First-principles data

With r2SCAN+SOC, we obtain for ScIn₂AlGaN₅ in Cm, monoclinic an enthalpy of mixing ΔH_mix from the Cm end members ScIn₂Ga₂N₅ and ScIn₂Al₂N₅ of 0.286 meV atom⁻¹.